| compound | symmetry | functional | X-ray linear dichroism (XLD) at the beryllium K edge [Mb] | Bethe-Salpeter exciton binding energy Eb of the first Be 1s absorption peak [eV] |
|---|---|---|---|---|
| HgBeS2 | #122 | BSE on r²SCAN | 3.88 | -2.0 |
| Cd4BeS5 | #82 | BSE on r²SCAN | 0.86 | -0.8 |